First-principles data

At the PET-OMat-S (machine-learned potential) level, TiNiSi$_2$ (No. 123) (under biaxial strain of +1.5% in the (001) plane) shows a frequency of the lowest Γ-point optical mode (negative values denote imaginary frequencies) of 82.56 cm⁻¹. At the MACE-MPA-0+D3(BJ) (machine-learned potential) level, Ca$_2$ZrPbO$_6$ (No. 123) shows a frequency of the lowest Γ-point optical mode (negative values denote imaginary frequencies) of -239.3 cm⁻¹.